Calculated properties

| Formula | Symmetry | System | Functional | Electron affinity [eV] |
|---|---|---|---|---|
| SnSb2Te4 | R-3m | nanosheet, 2 layers | r2SCAN | 4.28 |